DFT results

D03 Fe3Ga (Fm-3m), Co substituting for Fe (next to 8 Fe), 1 in 24; r2SCAN; substitution energy E_sub -0.11 eV
Cd2Te5Zn3 (R3m, rhombohedral), substitutional Se on the Te site (site 4 of 5), substituted fraction x = 1/20; SevenNet-l3i5 (machine-learned potential); substitution energy E_sub -0.18 eV
gamma-vanadium dihydride (Fm-3m, cubic), substitutional W on the vanadium site, substituted fraction x = 1/16; HSE06 (remark: doubtful: it includes the strain energy of another functional's geometry); substitution energy E_sub 1.68 eV
Cu2CdSiS4 (Pmn21), Pt substituting for Cd, 1 in 4; r2SCAN+rVV10; substitution energy E_sub 2.34 eV
CoF6Hf (Fm-3m, cubic), substitutional Cu on the Co site, substituted fraction x = 1/4; PBEsol (remark: doubtful); substitution energy E_sub 0.41 eV
Cd3MgTe4 (Amm2, orthorhombic), substitutional Zn on the Cd site (site 1 of 2), substituted fraction x = 1/12; r2SCAN; substitution energy E_sub 0.06 eV
W4Mo (I4/m), V substituting for Mo, 1 in 5; r2SCAN+rVV10; substitution energy E_sub -0.48 eV
MgCrGaS4 (Imma), Br substituting for S (next to 1 Cr, 2 Ga and 1 Mg), 1 in 16; N12 (remark: doubtful: it includes the strain energy of another functional's geometry); substitution energy E_sub 0.57 eV
CoRh7 (Fm-3m, cubic), substitutional Ni on the Co site, substituted fraction x = 1/4; MS0 (remark: not the ground state; doubtful: it includes the strain energy of another functional's geometry); substitution energy E_sub 0.39 eV
CuIr5MoW5 (Pm, monoclinic), substitutional Re on the W site (site 5 of 5), substituted fraction x = 1/10; HSE06; substitution energy E_sub -0.23 eV
GaIn3Se4 (Cm, monoclinic), substitutional Zn on the In site (site 3 of 3), substituted fraction x = 1/12; vdW-DF3-opt2 (remark: doubtful: it includes the strain energy of another functional's geometry); substitution energy E_sub 0.41 eV
Mn2Ni7Y3 (C2/m, monoclinic), substitutional Co on the Mn site, substituted fraction x = 1/6; PBEsol; substitution energy E_sub -0.27 eV